compound  space group  case  method  surface energy per unit area [J m-2]
Pd2Pb2As  Cmc21  (010) surface  r2SCAN+rVV10  0.31